## Si0.5Ge0.5(100)-(2×1), with one F on each dimer atom, etch step (*Ge)(*GeF)(*Si)SiF → the surface without it + SiF2(g) (SiF2 leaving, with its neighbour's F), Si site with initial d(Si–F) = 1.59 Å, d(Si–Si) = 2.36 Å, d(Si–Ge) = 2.39, 2.47 Å, 1.22 nm² supercell
RPBE//r2SCAN+rVV10 results
remark: r2SCAN+rVV10 missed its lab check on barriers; for the first to leave a perfect terrace; one random arrangement of the alloy; the products lie above the transition state; the saddle covers only part of the step; the saddle may be that of another motion
activation energy from an intermediate: 2.36 eV

## transition state for C diffusion into Al-terminated RuAl(100), 1.4 × 10¹⁴ C atoms/cm², between the preferred subsurface site in the top 2.15 Å and the preferred site 2.15–4.3 Å deep
rev-vdW-DF2 results
ν_⊥(C) (lower of two modes perpendicular to the path, fixed host): 483 cm⁻¹
C local vibrational mode (LVM) frequency, higher of two normal to the migration path, host frozen: 841 cm⁻¹

## freestanding anatase-phase (I41/amd) TiO2 nanosheet with (110) faces and 18 cation layers, pristine surface
HSE06 on r2SCAN+rVV10 geometries results
remark: not checked against measurements; these methods wrongly put other TiO2 phases below rutile
energy above the bulk P42/mnm rutile phase: 125.7 meV per cation
E_rel of the parent bulk (ref. bulk rutile, P42/mnm): -91.7 meV per cation

## a shorted capacitor of wurtzite Al0.67Sc0.33N (0001) between Pt(111) electrodes, 8 cation planes thick, ordered alloy with zigzag chains of the rarer cation, at +1% biaxial strain, fcc Pt strained to fit the film, abrupt single-domain model, planes counted from the interface that the polarization points away from
r2SCAN+rVV10 results
remark: not checked against measurements
layer-resolved density of states at E_F for cation layer 7: 0.011 per eV per cation
layer-resolved density of states at E_F for cation layer 8: 0.021 per eV per cation

## β-N4Si3, H_i-P_Si pair, spin magnetic moments of 1 and 0 μB in charge states +1 and 0, respectively
r²SCAN results
remark: it has rearranged away from the named sites; one charge is never the lowest (negative U); such values missed their lab check
effective harmonic phonon energy of the q = +1 potential energy curve in the +1/0 configuration coordinate diagram: 54 meV
lattice relaxation energy in charge state 0, starting from the relaxed structure of charge state +1: 1.33 eV
mean number of phonons emitted (Huang–Rhys factor) on relaxing in charge state 0 from the charge +1 geometry: 20
effective harmonic phonon energy of the q = 0 potential energy curve in the +1/0 configuration coordinate diagram: 61 meV
FWHM at 0 K of the luminescence from electron capture by a centre of charge +1: 0.67 eV

## surface reaction NiO(Me-amd)(ads) → Ni(Me-amd)(ads) + O(ads) on Ni(111), Me-amd: N,N'-dimethylacetamidinate
r2SCAN+rVV10//rev-vdW-DF2 results
remark: the same calculation in rev-vdW-DF2 missed its lab check
energy barrier for the surface reaction from the adsorbed initial state: 0.42 eV

## non-crystalline In–Ga–Zn oxide with [In]:[Ga]:[Zn] = 2:1:2, O atom (neighbours Ga at 1.86 Å (which has 4 O), Ga at 2.04 Å (5 O), Zn at 2.12 Å (4 O), In at 2.24 Å (6 O)), quenched, defect-free, sample ID 2, 1 eV broadening applied, energy calibrant: measured ZnO peak
LAK with a full core hole on r2SCAN geometries results
remark: such values missed their lab check; a learned potential made the glass
photon energy at which the O K-edge absorption cross section first reaches 0.25 Mb: 532.63 eV
O K-edge XAS centroid (528–548 eV): 538.69 eV
energy position of peak 1 of 2 in the O K-edge X-ray absorption near-edge structure: 534.8 eV
absorption peak position E_peak at the O K edge (peak 2 of 2): 541.9 eV

## lanthanum-doped Hf0.5Zr0.5O2 in the polar Pca2_1 phase, La on 6.25% of cation sites with compensating V_O on 1.56% of O sites, biaxially strained (+2%) (111) film, single Hf15Zr15La2O63 SQS, coherent polarization reversal through the tetragonal structure
r2SCAN+rVV10 results
remark: this method missed its lab check; the tetragonal structure is distorted; real films switch at far lower fields
intrinsic E_c from the steepest slope of the path (forward): 17.5 MV/cm
intrinsic switching field from the maximum slope of the energy path, backward: 5.5 MV/cm